According to SevenNet-l3i5 (machine-learned potential), HfCrSb₂ in P3̄m1 (remark: not the ground state) has a frequency of the lowest Γ-point optical mode (negative values denote imaginary frequencies) of 116.4 cm^-1. According to HSE06@PBE, NaZnHBr₂ in Pmmm (under 5 GPa) has a calculated band gap of 2.6 eV. At the PET-MAD-S 1.6 (machine-learned potential) level, Nb₄CP₃ in P3m1 shows a G_H of 93.27 GPa, a VRH-averaged elastic modulus E of 240.5 GPa, a C11 of 280.6 GPa, a C12 of 120.4 GPa, a C13 of 153.5 GPa and a C33 of 302.6 GPa. According to rev-vdW-DF2, MgSnO₂ in P4mm has an average volume per atom of 16 A^3/atom.